Simulation summary

fluorinated rutile GeO2(110), with 5.6 terminal F and 5.6 bridging F per nm², recoil ejection of Ge from the surface, θ = 0° kick along the outward normal to Ge, anchored by 4 Ge-O and 2 Ge-F bonds, 1.96 Å below the highest atom, 1.07 nm² cell, 0 K / r2SCAN molecular dynamics (remark: not checked against measurements) / estimated outward kinetic energy of the ejected GeF2 after a recoil of 17.16 eV 1.15 eV / estimated outward kinetic energy of the ejected GeF2 after a recoil of 18.29 eV 2.74 eV / estimated outward kinetic energy of the ejected GeF2 after a recoil of 20.78 eV 3.24 eV / estimated outward kinetic energy of the ejected GeF2 after a recoil of 22.95 eV 3.47 eV